Simulation summary

1. Mn5Co3 (Cmmm): r2SCAN meta-GGA nearest neighbours (Mn–Co) 2.47 Å, nearest neighbours (Mn–Mn) 2.52 Å